## amorphous 1:1:2 indium-gallium-zinc oxide, O atom (of a hydroxyl; neighbours Ga at 1.95 Å (which has 4 O), Zn at 2.01 Å (4 O), In at 2.35 Å (5 O); H at 0.981 Å; 0.98 Å from the defect) at interstitial H (charge +1; as a hydroxyl; nearest metals Ga at 2.5 Å, Zn at 2.6 Å, Zn at 2.6 Å, Ga at 2.7 Å and In at 2.7 Å)
r2SCAN with half a core hole results
remark: such values missed their lab check; a learned potential made the glass
shift of the onset of the O K-edge absorption (relative to the same atom without the defect): 2.44 eV
shift of the centroid of the O K-edge absorption (relative to the same atom without the defect): 1.33 eV

## InGaZnO4 in the amorphous state, O atom (of a hydroxyl; neighbours Ga at 1.84 Å (which has 4 O), In at 2.12 Å (5 O); H at 1.042 Å; 1.04 Å from the defect) at interstitial H (charge +1; as a hydroxyl; nearest metals Ga at 2.3 Å, In at 2.7 Å, In at 2.8 Å, Ga at 2.8 Å and In at 3.0 Å)
LAK with a full core hole on r2SCAN geometries results
remark: such values missed their lab check; a learned potential made the glass
shift of the onset of the O K-edge absorption (relative to the same atom without the defect): 1.75 eV
shift of the centroid of the O K-edge absorption (relative to the same atom without the defect): 1.05 eV

## amorphous 2:1:1 indium-gallium-zinc oxide, O atom (neighbours Zn at 1.92 Å (which has 4 O), In at 2.03 Å (6 O), In at 2.13 Å (6 O); 3.4 Å from the defect) at an O vacancy (charge 0; the missing O was bonded to 2 In and 2 Zn; nearest metals In at 1.3 Å, In at 1.8 Å, Zn at 2.3 Å, Zn at 2.7 Å and Ga at 3.5 Å)
LAK with a full core hole on r2SCAN geometries results
remark: such values missed their lab check; a learned potential made the glass; includes a lasting rearrangement of the glass
shift of the onset of the O K-edge absorption (relative to the same atom without the defect): -0.53 eV
shift of the centroid of the O K-edge absorption (relative to the same atom without the defect): -0.03 eV

## amorphous In-Ga oxide (In:Ga = 1:1), O atom (neighbours In at 2.16 Å (which has 6 O), In at 2.16 Å (6 O), In at 2.22 Å (5 O), In at 2.32 Å (4 O); 3.7 Å from the defect) at an O vacancy (charge 0; the missing O was bonded to 4 In; nearest metals In at 1.7 Å, In at 2.1 Å, In at 2.5 Å, In at 2.6 Å and Ga at 3.8 Å)
r2SCAN with half a core hole results
remark: such values missed their lab check; a learned potential made the glass; includes a lasting rearrangement of the glass
shift of the onset of the O K-edge absorption (relative to the same atom without the defect): -0.09 eV
shift of the centroid of the O K-edge absorption (relative to the same atom without the defect): -0.02 eV

## amorphous In-Ga-Zn oxide (In:Ga:Zn = 2:2:1), O atom (of a hydroxyl; neighbours Ga at 1.89 Å (which has 4 O), Zn at 2.15 Å (5 O); H at 0.967 Å; 0.97 Å from the defect) at interstitial H (charge +1; as a hydroxyl; nearest metals Ga at 2.3 Å, Zn at 2.6 Å, Ga at 2.9 Å, In at 3.1 Å and Ga at 3.2 Å)
LAK with a full core hole on r2SCAN geometries results
remark: such values missed their lab check; a learned potential made the glass; includes a lasting rearrangement of the glass
shift of the onset of the O K-edge absorption (relative to the same atom without the defect): 1.08 eV
shift of the centroid of the O K-edge absorption (relative to the same atom without the defect): 0.66 eV

## amorphous oxide of In and Ga in the atomic ratio 3:1, O atom (neighbours Ga at 1.90 Å (which has 3 O), Ga at 2.14 Å (4 O), In at 2.19 Å (6 O), In at 2.37 Å (6 O); 2.61 Å from the defect) at an O vacancy (charge 0; the missing O was bonded to 1 In and 2 Ga; nearest metals Ga at 1.6 Å, Ga at 1.9 Å, In at 2.0 Å, Ga at 3.2 Å and In at 3.2 Å)
r2SCAN with a full core hole results
remark: such values missed their lab check; a learned potential made the glass
shift of the onset of the O K-edge absorption (relative to the same atom without the defect): -0.62 eV
shift of the centroid of the O K-edge absorption (relative to the same atom without the defect): 0.03 eV

## amorphous 10:1:1 indium-gallium-zinc oxide, O atom (neighbours In at 2.08 Å (which has 5 O), In at 2.17 Å (5 O), In at 2.31 Å (6 O), In at 2.42 Å (6 O); 2.47 Å from the defect) at an O vacancy (charge +2; the missing O was bonded to 4 In; nearest metals In at 2.3 Å, In at 2.4 Å, In at 2.4 Å, In at 2.8 Å and In at 3.4 Å)
r2SCAN with half a core hole results
remark: such values missed their lab check; a learned potential made the glass
shift of the onset of the O K-edge absorption (relative to the same atom without the defect): -1.08 eV
shift of the centroid of the O K-edge absorption (relative to the same atom without the defect): 0.26 eV

## amorphous Ga2O3, O atom (neighbours Ga at 1.84 Å (which has 4 O), Ga at 1.96 Å (5 O), Ga at 2.04 Å (4 O); 2.48 Å from the defect) at an O vacancy (charge 0; the missing O was bonded to 3 Ga; nearest metals Ga at 1.4 Å, Ga at 1.6 Å, Ga at 2.1 Å, Ga at 3.0 Å and Ga at 3.4 Å)
r2SCAN with a full core hole results
remark: such values missed their lab check; a learned potential made the glass
shift of the onset of the O K-edge absorption (relative to the same atom without the defect): -0.51 eV
shift of the centroid of the O K-edge absorption (relative to the same atom without the defect): -0.28 eV

## amorphous 1:3:2 indium-gallium-zinc oxide, O atom (of those within 4 Å) whose 1s level changes most at an O vacancy (charge +2)
r2SCAN with half a core hole results
remark: such values missed their lab check; a learned potential made the glass; some sites include a lasting rearrangement of the glass
shift of the onset of the O K-edge absorption (relative to the same atom without the defect, mean over the 5 sites where it's bonded to 2 Ga and 1 Zn): -0.48 eV
shift of the onset of the O K-edge absorption (relative to the same atom without the defect, mean over the 3 sites where it's bonded to 3 Ga): -0.11 eV
shift of the onset of the O K-edge absorption (relative to the same atom without the defect, mean over the 3 sites where it's bonded to 1 In, 2 Ga and 1 Zn): 0.34 eV
shift of the centroid of the O K-edge absorption (relative to the same atom without the defect, mean over 16 sites): -0.12 eV
shift of the centroid of the O K-edge absorption (relative to the same atom without the defect, lowest of 16 sites): -0.78 eV
shift of the centroid of the O K-edge absorption (relative to the same atom without the defect, highest of 16 sites): 0.47 eV

## amorphous 2:1:2 indium-gallium-zinc oxide, O atom (of a hydroxyl; neighbours Zn at 2.03 Å (which has 5 O), Zn at 2.10 Å (4 O), In at 2.23 Å (5 O); H at 0.976 Å; 0.98 Å from the defect) at interstitial H (charge +1; as a hydroxyl; nearest metals Zn at 2.5 Å, Zn at 2.6 Å, In at 2.8 Å, Zn at 2.9 Å and Zn at 3.0 Å)
r2SCAN with half a core hole results
remark: such values missed their lab check; a learned potential made the glass
shift of the onset of the O K-edge absorption (relative to the same atom without the defect): 2.62 eV
shift of the centroid of the O K-edge absorption (relative to the same atom without the defect): 1.30 eV

## amorphous 4:1:1 indium-gallium-zinc oxide, O atom (neighbours In at 2.09 Å (which has 5 O), In at 2.18 Å (5 O), In at 2.27 Å (5 O), In at 2.41 Å (5 O); 2.61 Å from the defect) at an O vacancy (charge 0; the missing O was bonded to 2 In and 1 Ga; nearest metals In at 1.6 Å, In at 1.8 Å, Ga at 2.8 Å, In at 3.2 Å and In at 3.9 Å)
r2SCAN with a full core hole results
remark: such values missed their lab check; a learned potential made the glass; includes a lasting rearrangement of the glass
shift of the onset of the O K-edge absorption (relative to the same atom without the defect): -0.13 eV
shift of the centroid of the O K-edge absorption (relative to the same atom without the defect): -0.28 eV

## amorphous oxide of In and Zn in the atomic ratio 1:3, O atom (neighbours Zn at 1.97 Å (which has 4 O), Zn at 2.00 Å (4 O), Zn at 2.05 Å (4 O), Zn at 2.16 Å (4 O); 1.97 Å from the defect) at an O vacancy (charge +2; the missing O was bonded to 2 In and 2 Zn; nearest metals Zn at 1.8 Å, Zn at 2.4 Å, In at 2.6 Å, Zn at 2.6 Å and In at 2.7 Å)
LAK with a full core hole on r2SCAN geometries results
remark: such values missed their lab check; a learned potential made the glass
shift of the onset of the O K-edge absorption (relative to the same atom without the defect): -0.41 eV
shift of the centroid of the O K-edge absorption (relative to the same atom without the defect): -0.26 eV

## amorphous In-Ga-Zn oxide (In:Ga:Zn = 4:2:3), O atom (of a hydroxyl; neighbours Zn at 2.02 Å (which has 4 O), In at 2.29 Å (6 O), Zn at 2.32 Å (5 O); H at 0.970 Å; 0.97 Å from the defect) at interstitial H (charge +1; as a hydroxyl; nearest metals Zn at 2.3 Å, Zn at 2.6 Å, Zn at 2.7 Å, In at 2.8 Å and In at 2.8 Å)
LAK with a full core hole on r2SCAN geometries results
remark: such values missed their lab check; a learned potential made the glass
shift of the onset of the O K-edge absorption (relative to the same atom without the defect): 1.79 eV
shift of the centroid of the O K-edge absorption (relative to the same atom without the defect): 0.66 eV

## amorphous In-Ga-Zn oxide (In:Ga:Zn = 3:1:1), O atom (of a hydroxyl; neighbours In at 2.20 Å (which has 5 O), In at 2.21 Å (6 O), In at 2.38 Å (6 O); H at 1.009 Å; 1.01 Å from the defect) at interstitial H (charge +1; as a hydroxyl; nearest metals In at 2.6 Å, In at 2.6 Å, In at 2.8 Å, In at 2.9 Å and In at 3.1 Å)
r2SCAN with half a core hole results
remark: such values missed their lab check; a learned potential made the glass
shift of the onset of the O K-edge absorption (relative to the same atom without the defect): 1.93 eV
shift of the centroid of the O K-edge absorption (relative to the same atom without the defect): 1.68 eV

## amorphous 1:1:4 indium-gallium-zinc oxide, O atom (neighbours Zn at 1.90 Å (which has 3 O), Ga at 1.93 Å (5 O), In at 2.16 Å (4 O); 2.15 Å from the defect) at an O vacancy (charge +2; the missing O was bonded to 1 In and 3 Zn; nearest metals In at 1.6 Å, Zn at 2.5 Å, Zn at 2.5 Å, Zn at 2.7 Å and Ga at 3.0 Å)
r2SCAN with a full core hole results
remark: such values missed their lab check; a learned potential made the glass
shift of the onset of the O K-edge absorption (relative to the same atom without the defect): -0.55 eV
shift of the centroid of the O K-edge absorption (relative to the same atom without the defect): 0.09 eV

## amorphous oxide of In and Zn in the atomic ratio 1:1, O atom (of a hydroxyl; neighbours Zn at 1.97 Å (which has 4 O), Zn at 2.06 Å (4 O), Zn at 2.46 Å (5 O); H at 1.024 Å; 1.02 Å from the defect) at interstitial H (charge +1; as a hydroxyl; nearest metals Zn at 2.2 Å, Zn at 2.3 Å, In at 2.4 Å, Zn at 2.8 Å and In at 2.9 Å)
r2SCAN with a full core hole results
remark: such values missed their lab check; a learned potential made the glass
shift of the onset of the O K-edge absorption (relative to the same atom without the defect): 1.26 eV
shift of the centroid of the O K-edge absorption (relative to the same atom without the defect): 1.03 eV

## amorphous 1:2:1 indium-gallium-zinc oxide, O atom (of a hydroxyl; neighbours Ga at 2.03 Å (which has 5 O), Ga at 2.05 Å (5 O), Zn at 2.22 Å (5 O); H at 0.981 Å; 0.98 Å from the defect) at interstitial H (charge +1; as a hydroxyl; nearest metals Ga at 2.4 Å, Ga at 2.4 Å, Zn at 2.4 Å, Ga at 2.7 Å and Zn at 2.9 Å)
r2SCAN with half a core hole results
remark: such values missed their lab check; a learned potential made the glass
shift of the onset of the O K-edge absorption (relative to the same atom without the defect): 1.88 eV
shift of the centroid of the O K-edge absorption (relative to the same atom without the defect): 0.91 eV

## amorphous 5:1:6 indium-gallium-zinc oxide, O atom (of a hydroxyl; neighbours In at 2.15 Å (which has 5 O), In at 2.20 Å (6 O), Zn at 2.27 Å (5 O); H at 0.973 Å; 0.97 Å from the defect) at interstitial H (charge +1; as a hydroxyl; nearest metals Zn at 2.3 Å, In at 2.4 Å, In at 2.5 Å, Zn at 2.6 Å and In at 3.0 Å)
LAK with a full core hole on r2SCAN geometries results
remark: such values missed their lab check; a learned potential made the glass
shift of the onset of the O K-edge absorption (relative to the same atom without the defect): 2.24 eV
shift of the centroid of the O K-edge absorption (relative to the same atom without the defect): 0.87 eV

## amorphous 1:3:6 indium-gallium-zinc oxide, O atom (of a hydroxyl; neighbours Zn at 2.04 Å (which has 5 O), Zn at 2.09 Å (4 O), In at 2.15 Å (6 O); H at 1.028 Å; 1.03 Å from the defect) at interstitial H (charge +1; as a hydroxyl; nearest metals Zn at 2.5 Å, Zn at 2.7 Å, In at 2.7 Å, Zn at 2.7 Å and Ga at 2.8 Å)
r2SCAN with a full core hole results
remark: such values missed their lab check; a learned potential made the glass; includes a lasting rearrangement of the glass
shift of the onset of the O K-edge absorption (relative to the same atom without the defect): 1.03 eV
shift of the centroid of the O K-edge absorption (relative to the same atom without the defect): 1.01 eV

## amorphous 5:1:3 indium-gallium-zinc oxide, O atom (neighbours In at 2.08 Å (which has 5 O), In at 2.16 Å (6 O), In at 2.19 Å (5 O), In at 2.33 Å (6 O); 2.54 Å from the defect) at an O vacancy (charge 0; the missing O was bonded to 3 In and 1 Zn; nearest metals Zn at 1.6 Å, In at 2.0 Å, In at 2.2 Å, In at 2.4 Å and In at 3.6 Å)
LAK with a full core hole on r2SCAN geometries results
remark: such values missed their lab check; a learned potential made the glass; it may ionize in a larger cell
shift of the onset of the O K-edge absorption (relative to the same atom without the defect): -0.37 eV
shift of the centroid of the O K-edge absorption (relative to the same atom without the defect): -0.14 eV

## amorphous 3:1:2 indium-gallium-zinc oxide, O atom (neighbours Zn at 1.79 Å (which has 3 O), In at 2.06 Å (5 O), In at 2.06 Å (5 O); 3.19 Å from the defect) at an O vacancy (charge +2; the missing O was bonded to 2 In, 1 Ga and 1 Zn; nearest metals In at 2.1 Å, In at 2.3 Å, Ga at 2.4 Å, Zn at 2.9 Å and Ga at 3.3 Å)
r2SCAN with a full core hole results
remark: such values missed their lab check; a learned potential made the glass; includes a lasting rearrangement of the glass
shift of the onset of the O K-edge absorption (relative to the same atom without the defect): 0.06 eV
shift of the centroid of the O K-edge absorption (relative to the same atom without the defect): 0.25 eV